{"formula": "LiNiO2(001) surface", "sg": "I41/amd", "case": "4.2 Å film", "xc": "DFT-r2SCAN", "density of states within about 0.2 eV of the Fermi level [states/eV per atom]": 0.528}
{"formula": "NbSi2", "case": "film, in (0001) orientation,, about 9 Å thick, with Ti for the outermost Nb", "xc": "DFT-PBE", "density of states within about 0.2 eV of the Fermi level [states/eV per atom]": 0.736}
{"formula": "GeIr(001) surface", "sg": "Pnma", "case": "6.3 Å film", "xc": "r2SCAN+rVV10", "remark": "doubtful: the average over energy may be far from the value at the Fermi level itself, and can even change the other way", "density of states within about 0.2 eV of the Fermi level [states/eV per atom]": 0.425}
{"formula": "AuVZn2(110) surface", "sg": "P4/mmm", "case": "7.7 Å film", "xc": "PW91", "density of states within about 0.2 eV of the Fermi level [states/eV per atom]": 0.532}
{"formula": "CHf", "case": "film, in (001) orientation,, about 9 Å thick, with Nb for the outermost Hf", "xc": "DFT-PBEsol", "density of states within about 0.2 eV of the Fermi level [states/eV per atom]": 0.205}
{"formula": "MoSi2-type AlAu2(001) surface", "case": "17.5 Å film", "xc": "DFT-PBE", "remark": "doubtful", "density of states within about 0.2 eV of the Fermi level [states/eV per atom]": 0.253}
{"formula": "HfSi2Ti", "sg": "P21/m", "xc": "DFT-PBEsol", "density of states within about 0.2 eV of the Fermi level [states/eV per atom]": 0.286}
{"formula": "TaW(100) surface", "sg": "Cmmm", "case": "9.7 Å film", "xc": "DFT-PBE", "density of states within about 0.2 eV of the Fermi level [states/eV per atom]": 1.211}